Calculated properties

| Crystal | Symmetry | System | Method | Remark | Result |
|---|---|---|---|---|---|
| hydroxylated (1̄11) face of monoclinic-phase HfO₂ bearing 2.3 terminal and 2.3 bridging OH groups per square nanometer | - | N atom (in C6H18N3Zr; bonded to 2 C and Zr) of the adsorbed product of the step O-H* + Zr(NMe2)4 → O-Zr(NMe2)3* + HNMe2, coverage = 0.76/nm2 | r2SCAN ΔSCF on r2SCAN+rVV10 geometries | not checked against measurements; the product may have lower forms | core-level N 1s binding-energy shift (relative to N bonded to 2 C and Zr in gaseous Zr(NMe2)4) -0.14 eV; initial-state part of the N 1s shift (relative to N bonded to 2 C and Zr in gaseous Zr(NMe2)4) 0.72 eV; final-state (screening) part of the N 1s shift (relative to N bonded to 2 C and Zr in gaseous Zr(NMe2)4) -0.86 eV |
| α-cristobalite SiO2(101) with 4.9 single silanols per nm² | - | N atom (in C9H16HfN2; bonded to 2 C and Hf) of the adsorbed product of the step O-Hf(C5H5)(NMe2)2* + H → O-Hf(C5H5)(NMe2)(NMeCH2)* + H2 (earlier: HfCp(NMe2)3 binds at O-H and loses NMe2 as HNMe2), coverage 0.61 per nm² | HSE06 ΔSCF on r2SCAN+rVV10 geometries | not checked against measurements; the product may have lower forms | core-level N 1s binding-energy shift (relative to N bonded to 2 C and Hf in gaseous HfCp(NMe2)3) 1.02 eV |
| rhombohedral lanthanum aluminum oxide | - | N substitutional on O, charge +3, atom: N with 2 O at 1.46 to 1.51 Å, 1 Al at 1.83 Å and 2 La at 2.41 to 2.66 Å, part of the defect | r2SCAN ΔSCF | such values missed their lab check | core-level N 1s binding-energy shift (relative to N on O's site at charge -1) 6.80 eV; initial-state part of the N 1s shift (relative to N on O's site at charge -1) 6.11 eV; final-state (screening) part of the N 1s shift (relative to N on O's site at charge -1) 0.69 eV |
| β-Si₃N₄(0001) slab terminated by 6.0 NH₂ and 6.0 NH per square nanometer of surface | - | N atom (in C4H15HfN4; bonded to 2 H and N; accepting an H bond from N) of the adsorbed product of the step N-Hf(NMe2)3* + N2H4 → N-Hf(NMe2)2(NHNH2)* + HNMe2 (earlier: Hf(NMe2)4 binds at N-H and loses NMe2 as HNMe2), coverage = 0.67/nm2 | PBEsol ΔSCF on r2SCAN+rVV10 geometries | not checked against measurements; the product may have lower forms | core-level N 1s binding-energy shift (relative to N bonded to 2 H and N in gaseous N2H4) -2.20 eV |
| Si(100)-(2×1), with one OH and one H on each dimer, and every OH on the same side of the row | - | N atom (bonded to 2 C and Ta; N-C 1.45 Å, N-Ta 2.06 Å; one of 4 alike) of intact adsorbed Ta(NMe2)5, coverage 0.85 per nm² | r2SCAN ΔSCF on r2SCAN+rVV10 geometries | not checked against measurements | core-level N 1s binding-energy shift (relative to N bonded to 2 C and Ta in gaseous Ta(NMe2)5, 1.44, 1.45 and 2.03 Å from its heavy neighbours) -0.79 eV; initial-state part of the N 1s shift (relative to N bonded to 2 C and Ta in gaseous Ta(NMe2)5, 1.44, 1.45 and 2.03 Å from its heavy neighbours) 0.29 eV; final-state (screening) part of the N 1s shift (relative to N bonded to 2 C and Ta in gaseous Ta(NMe2)5, 1.44, 1.45 and 2.03 Å from its heavy neighbours) -1.08 eV |
| uncovered (111) face of iridium | - | N atom (in C3H9AlN; bonded to 3 C and Al) of reacted AlH3(NMe3) (split into C3H9AlN (on Ir) and 3 × H (on Ir)), coverage = 0.98/nm2 | r2SCAN ΔSCF on r2SCAN+rVV10 geometries | not checked against measurements; other products may be lower; the hole is probably overscreened in this small cell | core-level N 1s binding-energy shift (relative to N bonded to 3 C and Al in gaseous AlH3(NMe3), after adding the adsorbate-free surface's work function) 1.40 eV; final-state (screening) part of the N 1s shift (relative to N bonded to 3 C and Al in gaseous AlH3(NMe3), after adding the adsorbate-free surface's work function) -1.70 eV |
| bare CoSi2(111), ending in a Si-Co-Si trilayer | - | N atom (bonded to 3 Si of the surface) of adsorbed atomic N, coverage 0.91 per nm² | RPBE ΔSCF on r2SCAN+rVV10 geometries | not checked against measurements; a bond of the surface opens | core-level N 1s binding-energy shift (relative to N bonded to 3 H in gaseous NH3, after adding the adsorbate-free surface's work function) -3.87 eV |
| gallium(III) nitride | - | antisite Ga on the N sublattice, charge +4, atom: N with 5 Ga at 1.97 to 2.13 Å, 2.1 Å from the defect | HSE06 ΔSCF on r2SCAN geometries | such values missed their lab check | core-level N 1s binding-energy shift (relative to the perfect crystal) 2.12 eV |
| H-covered Ru(0001) (θ = 1 ML, fcc sites) | - | N atom (bonded to 2 C and Hf; N-C 1.45 Å, N-Hf 2.05 Å; one of 2 alike) of intact adsorbed Hf(NMe2)4, coverage = 0.99/nm2 | r2SCAN ΔSCF on r2SCAN+rVV10 geometries | not checked against measurements; partly dissociated, with a bond stretched by over 18%; a bond of the surface opens; the hole is probably overscreened in this small cell; a charge-transfer final state, so the main line may lie higher | core-level N 1s binding-energy shift (relative to N bonded to 2 C and Hf in gaseous Hf(NMe2)4, after adding the adsorbate-free surface's work function) -0.35 eV; final-state (screening) part of the N 1s shift (relative to N bonded to 2 C and Hf in gaseous Hf(NMe2)4, after adding the adsorbate-free surface's work function) -1.65 eV |
| layer of SiO₂ on top of Si₃N₄ | - | N atom (bonded to 3 Si at 1.71 to 1.76 Å; 1.8 Å from the defect's centre; 2.2 Å into the amorphous Si3N4 from the interface) at a Si dangling bond (backed by two N and one O) (charge +1; 1.9 Å into the amorphous Si3N4 from the interface) in a stack | HSE06 ΔSCF | atoms' shifts narrowly missed their lab check; one small model of the interface | core-level N 1s binding-energy shift (relative to the mean line inside the amorphous Si3N4 without the defect) 1.37 eV |
| polar-oriented GaN with SiO₂ overlayers | - | N atom (bonded to 1 Si at 1.84 Å and 3 Ga at 1.97 to 2.06 Å; 2.4 Å from the defect's centre; 0.3 Å into the GaN from the interface at the N face (000-1) of GaN) at interstitial H (charge -1; 2.0 Å into the GaN from the interface at the N face (000-1) of GaN) in a stack | r2SCAN ΔSCF on HSE06 geometries | atoms' shifts narrowly missed their lab check; one small model of the interface | core-level N 1s binding-energy shift (relative to the same atom without the defect) -1.01 eV |
| bare α-Al2O3(0001) | - | N atom (bonded to 3 C, and to Al of the surface) of intact adsorbed NMe3, coverage 0.73 per nm² | PBEsol ΔSCF on r2SCAN+rVV10 geometries | not checked against measurements | core-level N 1s binding-energy shift (relative to N bonded to 3 C in gaseous NMe3) 1.24 eV |
| m-HfO₂(010) with TiN(001) top and bottom electrodes | - | N atom (bonded to 5 Ti at 2.06 to 2.15 Å and 1 Y at 2.87 Å; bonded to the added Y; in the electrode's outer plane) at Y on Hf's site (2.8 Å into the monoclinic HfO2(010) from the electrode's outer plane) in a stack | LAK ΔSCF on r2SCAN geometries | atoms' shifts narrowly missed their lab check; one small model of the interface; the stack has a lower, rebuilt form | core-level N 1s binding-energy shift (relative to the same atom without the defect) -0.01 eV |
| uncovered (111) face of aluminum | - | N atom (in C6H18HfN3; bonded to 2 C and Hf; one of 2 alike) of the adsorbed product of the step Hf(NMe2)4 → Hf(NMe2)3* + NMe2*, coverage = 0.91/nm2 | PBEsol ΔSCF on r2SCAN+rVV10 geometries | not checked against measurements; the product may have lower forms; the hole is probably overscreened in this small cell | core-level N 1s binding-energy shift (relative to N bonded to 2 C and Hf in gaseous Hf(NMe2)4, after adding the adsorbate-free surface's work function) -0.61 eV |
| 4H-carborundum | - | N–N complex (Nᵢ–Nᵢ), 4H polytype, charge 0, on the C site with 4 Si at 1.89 Å, atom: N with 2 C at 1.46 to 1.53 Å and 1 Si at 1.65 Å, part of the defect | HSE06 ΔSCF on r2SCAN geometries | such values missed their lab check | core-level N 1s binding-energy shift (relative to N on C's site at charge +1) -1.52 eV |
| wurtzite AlN | P63mc | Al on N's site, charge +2, atom: N with 5 Al at 1.92 to 2.08 Å, 2.1 Å from the defect | HSE06 ΔSCF on r2SCAN geometries | such values missed their lab check | core-level N 1s binding-energy shift (relative to the perfect crystal) 1.90 eV |
| bare, unpassivated (1̄11) surface of the monoclinic polymorph of ZrO₂ | - | N atom (in C2H6N; bonded to 2 C, and to Zr of the surface) of reacted Zr(NMe2)4 (split into C6H18N3Zr (on O and Zr) and C2H6N (on Zr)), coverage = 0.75/nm2 | HSE06 ΔSCF on r2SCAN+rVV10 geometries | not checked against measurements; other products may be lower | core-level N 1s binding-energy shift (relative to N bonded to 2 C and Zr in gaseous Zr(NMe2)4) -0.69 eV |
| cubic boron nitride | F4̄3m | antisite B on the N sublattice, charge -2, atom: N with 4 B at 1.52 to 1.60 Å, 2.6 Å from the defect | HSE06 ΔSCF on r2SCAN geometries | such values missed their lab check | core-level N 1s binding-energy shift (relative to the perfect crystal) -1.65 eV |